Simulation summary

Within r2SCAN+rVV10 shifted to the HSE06 gap, CuSbTe2 (space group Pnma) is found to have a static refractive index n(0) of 4.31, an optical permittivity ε_opt of 18.6, a refractive index at 589 nm of 4.84, a long-wavelength Δn of 0.735, a birefringence Δn at 589 nm of 0.466 and an E_onset (direct absorption, α = 1/μm) of 1.08 eV.
CdAuO2 (space group P-1) was studied in r2SCAN shifted to the HSE06 gap, where its static refractive index n(0) equals 2.43, its optical permittivity ε_opt equals 5.92, its refractive index at 589 nm equals 2.59, its long-wavelength Δn equals 0.316, its birefringence Δn at 589 nm equals 0.418 and its E_onset (direct absorption, α = 1/μm) equals 2.78 eV.